1. RuIr3 in P4/mmm, neutral Ru vacancy, 32-atom cell, Ir-rich: HSE06 (remark: doubtful: it includes the strain energy of another functional's geometry) energy of formation 2.75 eV